gas-phase ligand exchange TiH2CpCl + SiH4 → TiH3Cp + SiH3Cl | collision-limit rate theory on r2SCAN-D4//ωB97X-D3(BJ) (remark: not checked against measurements; no saddle was found, and the real rate may be far lower; one step's saddle wasn't found in DFT) | upper limit to log₁₀ k at 100 °C (high-pressure limit, k in cm³ molecule⁻¹ s⁻¹) -27.7 | upper limit to log₁₀ k at 200 °C (high-pressure limit, k in cm³ molecule⁻¹ s⁻¹) -23.5 | upper limit to log₁₀ k at 300 °C (high-pressure limit, k in cm³ molecule⁻¹ s⁻¹) -20.8 | upper limit to log₁₀ k at 400 °C (high-pressure limit, k in cm³ molecule⁻¹ s⁻¹) -18.8
HfO₄Zr (space group #7), complex of an O monovacancy and a substitutional Al impurity at the Zr site (V_O–Al_Zr), polar orthorhombic phase, Hf and Zr in alternate (001) planes, charge 0, spin 1/2, on the O site with 2 Hf and 2 Zr at a mean 2.19 Å, about C1 symmetry, nucleus: Hf with 6 O at 2.03 to 2.23 Å, 3.52 Å from the atom with the most spin | PBEsol on HSE06 geometries | Voronoi atomic spin population ρ 0.182 electrons